Calculated properties

[r2SCAN+rVV10] a-InGaZnO4 with 6.9 surface OH sites per nm², band of the symmetric C-H stretch of CH3 bonded to C (2 modes per cell) at the reacting site after the step O-AlMe(OiPr)* + H2O → O-Al(OH)(OiPr)* + CH4 (earlier: AlMe2(OiPr) monomer binds at O-H and loses Me as CH4), A_cell = 1.2 nm² (remark: not checked against measurements; one small patch, and a learned potential made the glass; the product may have lower forms): IIR per cell (E ⊥ surface) = 6.7 km/mol
[RPBE//rev-vdW-DF2] H2 adsorbate on Ni2Al3(10-11), Al-terminated (remark: the same calculation in rev-vdW-DF2 missed its lab check): adsorption energy (negative values indicate binding) = 0.01 eV
[HSE06] t-Hf0.25Zr0.75O2:Al (P42/nmc) with 6.25% Al on the cation sublattice and 1.56% charge-compensating V_O on the O sublattice, stress-free, Zr23Hf7Al2O63 SQS supercell, one configuration (remark: not checked against measurements): computed bandgap (counting any defect levels) = 5.51 eV
[RPBE] interfacial diffusion of Pb at the Rh(111)/α-Al2O3(0001) coincidence interface with Al termination, lattices matched 3:1 by surface cells, in-plane rotation 30°, Al2O3 lattice strained to fit by -2.2% and -2.2% (remark: the same calculation in r2SCAN missed its lab check; an idealized interface; the cell's two interfaces act on each other across the thin layer): migration barrier of the Pb_Rh–V_Rh complex in the [-101] direction = 1.80 eV, migration barrier of the Pb_Rh–V_Rh complex in the [1-21] direction = 1.80 eV
[r2SCAN] AlSb (space group No. 216), primary knock-on aluminum atom, E_recoil = 9.95 eV, single run, T = 0 K, N = 144 atoms, CN = 4 (Sb), PKA direction [-1 1 0.2], 43° off the PKA→Sb bond vector, impact parameter b = 0.6 Å to Al 4.3 Å ahead (remark: not checked against measurements): trajectory's peak potential energy above that of the defect-free crystal = 8.30 eV
[B3LYP-D4/C-PCM with no outer waters] [Hf(C2O4)2(OH)(H2O)2]⁻ dissolved in water, pentagonal bipyramidal, singlet, ligand bound by 4 carboxyl O; ligand, in any protonation state: oxalate: O–H bond length of the H with the most positive partial charge = 0.971 Å, ZPE = 296.0 kJ/mol, number of atoms directly bonded to the hafnium atom = 7
[transition-state theory on HSE06-D3(BJ)//r2SCAN+rVV10] clean Ge(001)-2×1, reaction Pb (adatom) + Ge (top layer) → Pb (top layer) + Ge (adatom) (an adatom's exchange into the top layer), 2.56 nm² cell (remark: not checked against measurements): log10 of the rate coefficient for crossing the barrier, in s⁻¹, at 300 °C = 2.4, log10 of the rate coefficient for crossing the barrier, in s⁻¹, at 400 °C = 3.9, log10 of the rate coefficient for crossing the barrier, in s⁻¹, at 500 °C = 5.0
[PBEsol] α-cristobalite SiO2(101) slab bearing 4.9 single silanols (≡Si-OH) per square nanometer of surface, band of the Si-O stretch of OH bonded to Hf and Si (one mode per cell) at the reacting site before the step O-HfBr3* + H2S → O-HfBr2(SH)* + HBr (earlier: HfBr4 binds at O-H and loses Br as HBr), A_cell = 1.6 nm² (remark: not checked against measurements; less sure, as it couples to atoms that were held): IIR per cell (E ⊥ surface) = 50 km/mol
[B3LYP-D4/C-PCM] second transition state in the aqueous oxidation of the Si-C bond of SiF3-CH2SiH3 (a cluster model of SiC or SiCO) by H2O2, 3 further explicit waters, etchant at 1 mol/L, multistep oxidation; at this point: Si-O forms, C-O forms, Si-C breaks, O-O breaks and H transfer: Si(central)–C(leaving) bond length = 2.019 Å, absolute value of the imaginary frequency = 514 1/cm, interatomic distance r(Si-O) for the developing bond = 2.927 Å, angle between the incoming and leaving groups at the reaction center = 104 °
[B3LYP-D4/C-PCM] aqueous H2O2/HCl oxidation of the edge SiF2-Si bond on an H-terminated Si10 cage representing Si(100), 3 more explicit waters, c(etchant) = 1 mol/L, etchant preassembled, oxidation in multiple steps (remark: this method missed its lab check): free-energy increase ΔG at 25 °C between the two states identified by ωB97M-V as setting the barrier = 70.1 kJ/mol
[r2SCAN+rVV10] amorphous Y2Si2O7, one Kr atom, at one cell's lowest site, centred 2.5 Å from the nearest atom of the undisturbed glass, closest contact Kr to O 2.76 Å (remark: not checked against measurements; a learned potential made the glass): incorporation energy E_inc (free-gas reference, negative means bound) = 0.74 eV, ZPE correction to E_sol = 0.02 eV
[r2SCAN] a-InZnO (In:Zn = 1:2), O atom (bonded to 1 In and 3 Zn; 3.23 Å from the defect) at interstitial H (charge -1; as H on metal; nearest metals Zn at 1.6 Å, In at 1.9 Å, Zn at 2.1 Å, Zn at 2.6 Å and Zn at 3.2 Å) (remark: not checked against measurements; a learned potential made the glass; usually not the lowest form at this charge; without the cell's charged background, about 0.2 eV higher per unit of positive charge; with the core hole its sign may differ): initial-state O 1s core-level binding energy shift relative to the O average in the defect-free film = -0.04 eV, initial-state chemical shift of the O 1s XPS binding energy from the same atom's defect-free value = -0.10 eV
[LC-ωPBE-D3(BJ)/SMD//B3LYP-D4] reaction of aqueous HF2⁻ and NH4⁺ with Si(OSiH3)2(SiH3)-H that breaks its Si-H bond (a cluster representing the native oxide on silicon), explicit solvation by 3 extra waters, 1 molar etchant in preassociated form, associative channel (remark: this method missed its lab check): G(reactant complex) − G(separated reactants) at 25 °C = 34.7 kJ/mol, ΔG‡(TS1) vs. separated reactants (Si–F formation, 25 °C) = 53.1 kJ/mol, free energy of the adduct intermediate relative to the isolated reactants at 25 °C = 38.4 kJ/mol, ΔG_TS2 (Si-H breaking + H transfer, T = 25 °C, relative to the free reactants) = 66.4 kJ/mol, relative Gibbs energy of the post-reaction complex (25 °C, separated reactants as zero) = -79.9 kJ/mol
[r2SCAN with semicore states] a-InGaO (In:Ga = 1:2), O atom (bonded to 1 In and 2 Ga at 1.82 to 2.33 Å), quenched structure 8, no defects (remark: such values missed their lab check; a learned potential made the glass): C_Q(¹⁷O) = 6.08 MHz
[PBE0-D3(BJ)//ωB97X-D3(BJ)] gas-phase dissociative ionization e⁻ + RhCp(vtms)(CO) → Rh(vtms)(CO)⁺ (rearranged) + Cp + 2 e⁻, vtms: vinyltrimethylsilane (remark: not checked against measurements): minimum energy thermochemically required for the reaction at 0 K = 9.87 eV
[r2SCAN on HSE06 geometries] cubic GaAs, Ga_As–As_Ga center, -1 charge state, S = 1/2, near-C3v symmetry (remark: this charge is never the stable one): total net spin on arsenic atoms = 0.75 electrons, total net spin on gallium atoms = 0.25 electrons
[HSE06 ΔSCF on r2SCAN geometries] a-InZnO (In:Zn = 1:5), O atom (of a hydroxyl; neighbours Zn at 2.04 Å (which has 4 O), Zn at 2.05 Å (4 O), In at 2.14 Å (5 O); H at 0.979 Å; 0.98 Å from the defect) at interstitial H (charge +1; as a hydroxyl; nearest metals In at 2.5 Å, Zn at 2.5 Å, Zn at 2.6 Å, Zn at 2.8 Å and Zn at 2.8 Å) (remark: a learned potential made the glass; includes a lasting rearrangement of the glass; without the cell's charged background, about 0.2 eV higher per unit of positive charge): ΔEB(O 1s) with respect to the pristine-film O average = 1.86 eV
[HSE06 on r2SCAN+rVV10 geometries] Sc/Mo co-substituted Pca2₁ HfO2 (Sc on 6.25% of cation sites, Mo on 3.12% of cation sites), stress-free, Hf29Sc2MoO64 SQS supercell, one configuration (remark: not checked against measurements): computed bandgap (counting any defect levels) = 3.13 eV
[r2SCAN+rVV10] Mg_6 cluster on Si(100)-(2×1) with H on both dimer atoms, one apiece, most stable three-dimensional or standing geometry: shortest intracluster Mg–Mg distance = 3.00 Å, shortest bond length to surface H = 2.79 Å, cluster charge by Bader (QTAIM) partitioning = 1.47 e, net spin magnetization of the cluster by Hirshfeld partitioning = 0.0 μB, metal–support adhesion energy of the whole cluster, with the free cluster held in its adsorbed shape (positive if bound) = 1.35 eV
[HSE06] C_i near the Al2O3/4H-SiC(0001) interface, 1.0 Å into the amorphous Al2O3 from interface 1, the Si face, (0001), of 4H-SiC against Al2O3, bonded to 1 O + 1 Si at charge +2, bonded to 1 Al + 1 H + 1 O + 1 Si at charge -2 (remark: one site in one model; this method missed its lab check): C-13 isotropic hyperfine constant (A_iso) on the maximum-spin atom, charge state +1 = 72.1 MHz
[ωB97X-D3(BJ)] the gas-phase abstraction MoH2(EtCp)2 + H → MoH2(cyclo[C(CHCH3)CHCHCHCH])(EtCp) + H2: q_Hirshfeld(Mo) in product 1 = 0.36 e, newly formed H–H bond length in the second product = 0.76 Å, H–H Mayer bond order (newly formed bond, second product) = 1.00
[PBEsol on HSE06 geometries] h-BN (space group No. 194), H_i–Si_B center, at the measured lattice, charge +1, spin 1/2, about Cs symmetry, nucleus: N with 3 B at 1.45 to 1.46 Å, 2.84 Å from the atom with the most spin (remark: this charge is never the stable one): isotropic part of the nitrogen-14 hyperfine tensor = 15.9 MHz, dipolar hyperfine coupling T of ¹⁴N (A∥ = A_iso + 2T) = 4.81 MHz, ¹⁴N nuclear quadrupole coupling constant = 0.43 MHz, spin density integrated over the atom's Voronoi cell = 0.099 electrons
[PBEsol] Σ3 (111)[1-10] symmetric tilt grain boundary in fluorite NiSi2, loaded normal to the GB at 0 K, lateral dimensions fixed, 30-site bicrystal, minimum width 3.8 Å, GB spacing 16 Å, 450 eV cutoff, strain relative to the clean bicrystal length, tension positive (remark: not fully relaxed): tensile stress at 9.75% strain = 9.6 GPa, tensile stress at 10.5% strain = 8.2 GPa, tensile stress at 12% strain = 8.9 GPa
[RPBE] Re transport along the (10-12)/[1-210] symmetric tilt grain boundary in hexagonal close-packed Ru (remark: the same calculation in r2SCAN missed its lab check): E(substitutional Re) − E(most stable Re state there) = 0.00 eV, excess energy of the Re_Ru–V_Ru defect complex over the most favorable Re state there = 1.49 eV